Formula, Space group, Functional, V/N [Å³/atom]
KMgAgSe2, "P2/c, monoclinic", r²SCAN, 27.8